DFT results

## titanium disilicide (TiSi$_2$) in Fddd, off-center Ar on Ti's site, a < b < c
r²SCAN + defect scattering theory results
remark: not checked against measurements; a host atom left its site as it relaxed
direction-averaged residual resistivity per atomic percent in the dilute limit: 39.8 μΩ cm per at.%
a-axis residual resistivity per atomic percent in the dilute limit: 35.4 μΩ cm per at.%
dilute-limit defect resistivity per at.% for current along b: 40.8 μΩ cm per at.%
residual resistivity increase per at.% of defects along [001], dilute limit: 43.2 μΩ cm per at.%

## MoClBr⁺ formation from gas-phase MoOClBr (e⁻ + MoOClBr → MoClBr⁺ + O + 2e⁻)
CCSD(T)//ωB97X-D3(BJ) results
remark: not checked against measurements; some of this molecule's thresholds have a large triples correction
0 K thermochemical threshold energy: 15.30 eV

## RuCp2 adsorbed on a free monolayer of WS2, molecular adsorption, coverage 0.72 nm⁻²
r²SCAN+rVV10 results
E$_{def}$(surface): 0.00 eV
ΔE$_{def}$ of the adsorbate: 0.00 eV
adsorbate-surface interaction energy relative to the deformed fragments: -0.47 eV
nonlocal correlation contribution to the adsorption energy (dispersion): -0.36 eV

## gas-phase reaction HfCl4 + Si(OCH3)(OSiH3)3 → Hf(OSi(OSiH3)3)Cl3 + CH3Cl, second reactant: a molecular model of a methoxy group; surface modeled: silica
ωB97X-D3(BJ) results
remark: another of the model's groups binds in the highest saddle, which may lie too low
activation entropy ΔS‡ at 298 K and 1 bar for the singlet pathway from isolated reactants: -227.8 J/(mol K)
ΔZPE‡ (singlet, relative to separated reactants): -0.5 kJ/mol

## formation of Rh(CH$_3$C(O)CHC(CH$_2$)O)(acac)2* + OH* from Rh(acac)3* + O* over Rh(211), acac: acetylacetonate
rev-vdW-DF2 results
stretched C-H bond length in the TS geometry (bond breaking): 1.48 Å
forming H-O bond distance at the TS: 1.45 Å
ν$_{imag}$ of the transition state (magnitude, slab frozen): 1419 cm-1
total net Bader charge of the adsorbed species in the TS geometry: -1.35 e
zero-point energy contribution to the forward activation barrier: -0.26 eV

## rock-salt MgO with 1 Be for Mg in 16 formula units, (001) film clamped to the lattice of VN, space group Cm
r²SCAN+rVV10 results
remark: not checked against measurements
strain-induced energy change ΔE from the zero-stress state: 14.4 meV per formula unit
½(σ$_{11}$ + σ$_{22}$) in the film plane (positive when tensile): -6.9 GPa
in-plane biaxial strain (tensile positive): -1.91 %

## aqueous cleavage of the Ga-O bond of Ga(OH)2(H2O)-OZn(OH)(H2O)2 (a cluster model of an oxide of In, Ga, Zn or Sn, such as IGZO or ITO) by acid hydrolysis with H3O⁺, reactants plus 3 explicit H2O, etchant conc. 1 M, hydrolysis route
r²SCAN-D4/SMD//B3LYP-D4 results
remark: this method missed its lab check; the metal has fewer neighbors than in many solids, so may react far more easily than its film; the metal may hold too few waters; ωB97M-V's barriers on metals are below measured ones; forms with a further bridge, which can be much lower, were left out
Gibbs free energy of activation ΔG‡ at 25 °C for the greatest climb from the reactants or any previously reached minimum: 64.1 kJ/mol
log10 of the Eyring rate constant per bond (s⁻¹) at 25 °C and 1 M etchant: 1.6

## amorphous SiO$_2$ surface bearing 4.1 OH groups per nm², reaction Mo(CO)6 → Mo(CO)5* + CO at a full inhibitor layer of acetic acid (bound by AcOH + OH* → C2H3O2* + H2O; 3.4 per nm²), supercell area 1.45 nm², p$_{gas}$ = 10 Pa
transition-state theory on HSE06-D3(BJ)//r²SCAN+rVV10 results
remark: not checked against measurements; one patch of a glass that a learned potential made; the slab has a lower form; with estimated vibrations
decadic logarithm of the rate coefficient in s⁻¹ for reaction out of the adsorbed state at 250 °C: -1.9

## the reaction AlF2I* → AlF2* + I* on Al/Ni-terminated NiAl(110)
harmonic transition-state theory on optB88-vdW//rev-vdW-DF2 results
remark: the same calculation in rev-vdW-DF2 missed its lab check on barriers
log10 k$_b$ (s⁻¹ per site, unit coverages) at 300 °C: 10.7
log10 of the reactive sticking coefficient at 300 °C: 0.0

## Si-O hydrolysis in Si(NH$_2$)$_2$(OH)-OSiH$_3$ (SiON cluster model, aqueous, H$_3$PO$_4$-assisted), 3 extra explicit H2O, [etchant] = 1 M, associative pathway
ωB97M-V/C-PCM//B3LYP-D4 results
remark: this method missed its lab check; the vibrations don't confirm a saddle
first transition-state free energy with respect to infinitely separated reactants (silicon–oxygen bond formation and hydrogen transfer, 25 °C): 22.9 kJ/mol

## bcc Mo(110) / Sc-terminated C15 Al2Sc(111) junction, bottom → top, 14:4 surface cells, ε$_{max}$ = 1.9%, close-packed rows ∥
RPBE results
remark: the same calculation in r2SCAN missed its lab check; an idealized interface
interfacial work of adhesion, Al$_2$Sc overlayer on Mo: 2.63 J m⁻²

## iridium monosilicide (IrSi) in Pnma, free-standing 0.47 nm diameter [010] nanowire, 4 atoms per unit cell, composition Ir$_2$Si$_2$, T = 300 K, transport along the wire axis
PBEsol + non-self-consistent spin-orbit coupling on rescaled r²SCAN geometries results
remark: not checked against measurements
ballistic conductance for a Fermi level shift of -0.2 eV: 1.47 G₀
ballistic conductance for a Fermi level shift of -0.1 eV: 1.70 G₀
ballistic conductance for a Fermi level shift of +0.1 eV: 1.99 G₀
ballistic conductance for a Fermi level shift of +0.2 eV: 2.01 G₀

## R3m InGaZnO$_4$ with Nb substituted for 6.25% of the Zn atoms (7.7×10²⁰ cm⁻³), Ga and Zn on separate crystal planes, periodically arranged neutral dopants, cell fixed to the undoped r2SCAN one, spin-orbit interaction omitted
TASK on r²SCAN geometries results
remark: the same calculation in HSE06 missed its lab check; dopant states pin the Fermi level, so the carrier count is an estimate
Drude effective mass in the c direction of the dopant-free host with the same number of electrons in rigid bands: 0.439 m_0
m*$_{opt}$ ⊥ c (undoped host, rigid bands, same n): 0.413 m_0

## amorphous phase of InGaZnO$_4$ (3 K/ps quench), O atom (bonded to 3 In and 1 Zn; 2.98 Å from the defect) at an O vacancy holding one H (charge -1; as H on metal; the missing O was bonded to 3 In; nearest metals In at 1.9 Å, In at 1.9 Å, In at 2.0 Å, Zn at 2.9 Å and Ga at 3.5 Å)
DFT-r2SCAN results
remark: not checked against measurements; a learned potential made the glass; metals trap two of the electrons, and in HSE06 such forms are almost never as stable as charge +1; includes a lasting rearrangement of the glass; without the cell's charged background, about 0.2 eV higher per unit of positive charge; with the core hole its sign may differ
initial-state O 1s core-level shift (CLS) from the mean O binding energy in the defect-free film: 0.29 eV
O 1s BE shift (initial state only, same atom, defective minus pristine): -0.26 eV

## amorphous Al$_2$O$_3$ surface bearing 7.2 OH groups per nm², reaction [C2H5O]* + Ru(EtCp)2 → EtCp* + [C2H5O]Ru(EtCp) (Ru(EtCp)2 = bis(ethylcyclopentadienyl)ruthenium) at a full inhibitor layer of ethanol (bound by EtOH + OH* → C2H5O* + H2O; 5.4 per nm²), supercell area 1.11 nm², p$_{gas}$ = 10 Pa
transition-state theory on ωB97M-V//r²SCAN+rVV10 results
remark: not checked against measurements; from a constrained structure, not a true saddle; one patch of a glass that a learned potential made; the slab has a lower form; with estimated vibrations
decadic logarithm of the rate coefficient in s⁻¹ for reaction out of the adsorbed state at 250 °C: -35.8

## gas-phase protolysis Co(acac)2 + HCl → Co(acac)Cl + Hacac, Hacac: acetylacetone (enol), acac: acetylacetonate
transition-state theory with Eckart tunneling on ωB97M-V//ωB97X-D3(BJ) results
remark: this method missed its lab check on rates
log10 of the reaction efficiency k/k$_{coll}$ at 100 °C in the high-pressure limit: -4.5
log10 of the reaction efficiency k/k$_{coll}$ at 200 °C in the high-pressure limit: -4.3
log10 of the reaction efficiency k/k$_{coll}$ at 300 °C in the high-pressure limit: -4.2
log10 of the reaction efficiency k/k$_{coll}$ at 400 °C in the high-pressure limit: -4.0

## HCN* decomposition to CH* + N* on the N termination of ε-TaN(10$\bar{1}$1)
harmonic transition-state theory on optB88-vdW//rev-vdW-DF2 results
remark: the same calculation in rev-vdW-DF2 missed its lab check on barriers; the barrier may be too low, as DFT didn't follow the whole path
log10 k$_f$(200 °C) in s⁻¹: -7.6
log10 k$_f$(300 °C) in s⁻¹: -3.9
log10 k$_f$(400 °C) in s⁻¹: -1.3
log10 k$_b$ (s⁻¹ per site, unit coverages) at 300 °C: -9.4
log10 of the reactive sticking coefficient at 300 °C: 0.0

## gas-phase reaction Al(N(CH3)2)2(CH3O) → Al(N(CH3)2)(CH3N)(CH3O) + CH3
r²SCAN+rVV10//PBE0-D3(BJ) results
remark: not checked against measurements
reaction enthalpy Δ$_r$H at T = 298 K: 328.7 kJ/mol

## amorphous indium gallium zinc oxide with an atomic ratio of In:Ga:Zn = 4:1:1, O atom (bonded to 4 In at 2.15 to 2.22 Å), non-defective cell, melt-quench realization 1
HSE06 on r²SCAN geometries results
remark: such values missed their lab check; a learned potential made the glass
NQCC C_Q for ¹⁷O: -1.95 MHz

## CH$_3$NC(CH$_3$)O* → CH$_3$C(O)NCH$_2$* + H* on Ru(10$\bar{1}$5)
RPBE//rev-vdW-DF2 results
activation energy (E$_a$) relative to the adsorbed reactant state: 0.98 eV

## otherwise H-terminated Si(110), reaction SiH2Cl* → SiH* + HCl(g) (elimination from an adsorbed fragment; the group's Cl leaves with one of its own H atoms) at two bonded surface atoms (Ge-SiH2Cl and Ge-H), 1.25 nm² surface cell
rev-vdW-DF2//r²SCAN+rVV10 results
remark: not checked against measurements
activation barrier: 2.47 eV
reverse activation energy from the adsorbed products: 0.08 eV
overall reaction barrier, maximum energy rise from any state to a subsequent state, including product desorption: 2.66 eV

## gaseous Cu(NMe2)⁻, doublet, anion of: (dimethylamido)copper
ωB97X-D3(BJ) results
ZPE: 2.154 eV

## polar orthorhombic ZrO$_2$ whose cation sites are 3.12% La and 3.12% Y, with 1.56% of the O sites vacant to compensate, zero stress, one Zr$_{30}$LaYO$_{63}$ special quasirandom structure (SQS)
DFT-PBEsol results
remark: not checked against measurements
one third of the trace of the optical dielectric tensor: 5.45

## gas-phase reaction La(NEt2)3 → LaH(NEt2)2 + EtN=CHMe
ωB97M(2)//PBE0-D3(BJ) results
remark: not checked against measurements; the saddle lies below the separated products
one-step activation enthalpy at 298 K: 91.2 kJ/mol